## Cu3V2F12·12H2O [P-1]
r2SCAN+U results
volume magnetization μ0M: 0.026 T

## Fe6CoRh [#65]
r²SCAN results
unscreened Drude plasma frequency ħω_p: 5.42 eV
smallest eigenvalue of the unscreened plasma frequency tensor: 5.18 eV
lowest plasmon frequency: 8.87 eV
plasmonic quality factor −ε1/ε2 at 633 nm: 0.00
fraction of incident sunlight absorbed by an opaque specimen: 38 %
T_lum (film thickness 10 nm): 21 %

## Rb4Zr6CCl18 [#12]
r2SCAN+rVV10 results
effective hole mass along a direction tilted 7° from the c axis: 9.2 m₀
hole effective mass mh* at 7° from the (100) normal: 24 m₀
hole effective mass along b: 39 m₀

## Ca5Sn3H [#140]
r²SCAN results
tin 5s occupation number per atom: 1.7
occupied Sn 5s band center relative to the Fermi level: -6.72 eV
tin 5p occupation number per atom: 4.1
occupied Sn 5p band center relative to the Fermi level: -1.28 eV
hydrogen 1s occupation number per atom: 1.6
occupied H 1s band center relative to the Fermi level: -4.04 eV

## Zr4CoAu [#124]
r²SCAN results
unscreened Drude plasma frequency ħω_p: 2.04 eV
smallest eigenvalue of the unscreened plasma frequency tensor: 1.96 eV
lowest plasmon frequency: 15.46 eV
plasmonic quality factor −ε1/ε2 at 633 nm: 0.37
fraction of incident sunlight absorbed by an opaque specimen: 36 %
T_lum (film thickness 10 nm): 25 %

## ordered ZnSnSb1.5P0.5 [#5]
r2SCAN+rVV10 results
elastic tensor component C44: 39.7 GPa
elastic tensor component C55: 27.5 GPa
elastic tensor component C66: 39.3 GPa
elastic tensor component C15: -8.8 GPa
elastic tensor component C25: 0.1 GPa
elastic tensor component C35: 9.2 GPa

## ZrRhIn5 [#123]
r²SCAN results
reflectance at 450 nm: 53 %
reflectance at 550 nm: 52 %
reflectance at 633 nm: 52 %
reflectance at 650 nm: 52 %

## Ba5Cd2As4O2 [C2/m]
r2SCAN+rVV10 results
⟨q_Bader⟩(Ba): 1.38 e
⟨q_Bader⟩(Cd): 0.36 e
⟨q_Bader⟩(As): -1.17 e
⟨q_Bader⟩(O): -1.46 e

## Pt2CuZn6 [C2/m]
r²SCAN results
⟨q_Bader⟩(Pt): -1.07 e
⟨q_Bader⟩(Cu): 0.13 e
⟨q_Bader⟩(Zn): 0.33 e

## La2Pt3InGa4 [#115]
r²SCAN results
ε1 at 633 nm: -3.4
ε″(633 nm): 15

## Na5CoO2Te [#123]
r²SCAN results
⟨q_Bader⟩(Na): 0.84 e
⟨q_Bader⟩(Co): 0.22 e
⟨q_Bader⟩(O): -1.39 e
⟨q_Bader⟩(Te): -1.63 e

## HfNi5P [#123]
r²SCAN results
ratio of absorption cross-section to particle volume for a small sphere suspended in water at wavelengths of 400 to 700 nm: 12 μm²/μm³
ratio of absorption cross-section to particle volume for a small sphere suspended in water at wavelengths of 700 to 1350 nm: 3.4 μm²/μm³